{"compound": "ScNiSb", "space_group": "F-43m", "system": "on the lattice of ScPdSb", "method": "DFT-PBEsol", "maximum spin magnetic moment on a single atom [μ_B]": 0.000}